crystal	case	method	remark	shortest N_ads–Hf_surf bond distance [Å]	shortest Mo_ads–O_surf bond distance [Å]	maximum adsorption-induced Mo–N bond length change [Å]	maximum adsorption-induced C–N bond length change [Å]	maximum adsorption-induced C–H bond length change [Å]
Mo(NMe2)4 adsorbed on hydroxylated monoclinic HfO2(-111), with 2.3 terminal OH and 2.3 bridging OH per nm²	molecular adsorption, coverage 0.76 nm⁻²	r²SCAN+rVV10	not fully relaxed	2.35	2.30	0.241	0.022	-0.010